Simulation summary

MgGeN2 (space group I-42d) by WC (remark: doubtful: it includes the strain energy of another functional's geometry) => enthalpy of formation -0.64 eV/atom